Computed values

Within PBEsol ΔSCF on r2SCAN+rVV10 geometries, a C atom (in C2H6GaO3; bonded to 3 H and Ga) of the adsorbed product of the step O-GaMe2* + O3 → O-GaMe(OOOMe)* (earlier: GaMe3 binds at O-H and loses Me as CH4) on α-cristobalite SiO2(101) with 4.9 single silanols per nm² (coverage 0.61 per nm²) (remark: its lab check passed, but had no case like this; the product may have lower forms) is found to have a C 1s core-level binding energy (CLBE, from the surface's pre-adsorption vacuum level, aligned to one measured peak) of 289.88 eV.